TiHfN (Cmmm, orthorhombic) was studied in DFT-PBEsol, where its N(E) within ~0.4 eV of EF equals 0.491 states/eV per atom.